Simulation summary

Formula  System  Theory  Remark  Result
interstitial F near the interface of amorphous HfO2 on amorphous InGaZn4O7  0.4 Å into the amorphous InGaZn4O7 from interface 2, bonded to 2 Hf at charge +1, bonded to 1 Hf at charge -1  HSE06  one site in one model; the glass itself may hold the carrier; includes a wider rearrangement of the stack; involves a charge at which the stack's own anions bond to each other; the defect moves or rebonds away from this site; its depth differs with its charge; this method missed its lab check  +1/-1 trap level above the valence band edge of amorphous InGaZn4O7 1.71 eV; depth of the (+1/-1) defect level below the conduction band edge of amorphous InGaZn4O7 0.76 eV; +1/-1 trap level above the valence band edge of amorphous HfO2 1.73 eV; depth of the (+1/-1) defect level below the conduction band edge of amorphous HfO2 3.82 eV
substitutional nitrogen (N_O) with additional hydrogen near the a-Al2O3/a-InGaZn4O7 heterointerface  within non-crystalline InGaZn4O7, 2.2 Å from interface no. 1  HSE06  one site in one model; a metastable level; the passivant doesn't stay bonded at the defect; its depth differs with its charge; this method missed its lab check  +1/0 trap level above the valence band edge of amorphous InGaZn4O7 1.24 eV